First-principles data

compound	space group	case	theory	remark	result
PtU	Cmcm, orthorhombic	+2.4% biaxial strain in the (001) plane	PBEsol	doubtful: a label or description may not fit the structure that was computed	longest U–neighbour distance in the first coordination sphere 3.048 Å
IrU	P21/c, monoclinic	+4.5% uniaxial strain along [010]	PBEsol	-	longest U–neighbour distance in the first coordination sphere 3.069 Å; average transverse strain -1.389 %
TlU2Se6	Immm, orthorhombic	+2.4% biaxial strain in the (001) plane	PBEsol	-	longest U–neighbour distance in the first coordination sphere 2.953 Å; εzz (z normal to the (001) plane) -2.264 %
UGe2	Cmmm, orthorhombic	+3% biaxial strain in the (100) plane	PBEsol	-	longest U–neighbour distance in the first coordination sphere 3.473 Å; εzz (z normal to the (100) plane) -2.347 %
CuUCsSe3	Cmcm, orthorhombic	+1.5% biaxial strain in the (100) plane	PBEsol	-	longest U–neighbour distance in the first coordination sphere 2.813 Å; εzz (z normal to the (100) plane) -0.495 %